1. CdAt2 [P42/nmc]: rVV10 bulk modulus 17 GPa
2. W3Ta2Hf [Cmm2, No. 35]: PET-OMAD-S (machine-learned potential) shear modulus (Hill average) 42.34 GPa, Young's modulus (Hill average) 118.7 GPa, Poisson's ratio (Hill average) 0.402, longitudinal speed of sound in a polycrystal 3.821 km/s, transverse speed of sound in a polycrystal 1.546 km/s, elastic Debye temperature 202.4 K
3. NbNiCo4 [F-43m]: DFT (PBEsol) (remark: without LO-TO splitting) top optical phonon 421 cm⁻¹
4. 2H-tungsten disulphide, [11-20] axis strained uniaxially by +0.75%: rev-vdW-DF2 energy relative to the unstrained cell 0.664 meV/atom, uniaxial stress, positive in tension 1.677 GPa
5. TaLaN2Te [P4mm, No. 99]: DFT (PBEsol) elastic constant C44 16.97 GPa, Poisson's ratio (Hill average) 0.343, longitudinal speed of sound in a polycrystal 4.532 km/s, transverse speed of sound in a polycrystal 2.215 km/s, elastic Debye temperature 271.5 K
6. MoNa2F5 [P4/mmm, No. 123]: r2SCAN meta-GGA (remark: not the ground state; without LO-TO splitting) top optical phonon 649 cm⁻¹
7. Cd2SrO3 [Cmmm, No. 65]: DFT (PBEsol) energy of formation -1.45 eV per atom
8. CrMo2VO6 [R3, No. 146]: r2SCAN+rVV10 energy of formation -2.01 eV per atom
9. Zr3SiC [Pm-3m, No. 221]: MACE-MPA-0 (machine-learned potential) energy of formation -0.53 eV per atom
10. GaBiO3 [R-3, No. 148]: r2SCAN+D3(BJ) hole mass (harmonic mean over directions) 1.511 m_e
11. W2Si [I4/mcm, No. 140]: r2SCAN meta-GGA resistivity at 300 K 22.7 μΩ cm
12. Ba2CdS3 [Immm]: DFT (PBEsol) (remark: doubtful) hole mass (harmonic mean over directions) 0.806 m_e
13. ZrSeTe [P3m1, No. 156]: r2SCAN+D3(BJ) density of states within about 0.4 eV of the Fermi level 0.192 states/eV per atom
14. LiAuF6 [R-3, No. 148], constrained to the AuAgF6 lattice: LDA+U theoretical band gap 1.97 eV
15. ordered ScSb0.2P0.8 [Immm, No. 71]: PET-OMAD-S (machine-learned potential) (remark: without LO-TO splitting) top optical phonon 341 cm⁻¹
16. ordered KLu2Ta0.5Nb0.5O6 [Cm, No. 8]: rev-vdW-DF2 (remark: doubtful: it includes the strain energy of another functional's geometry) energy of formation -3.20 eV per atom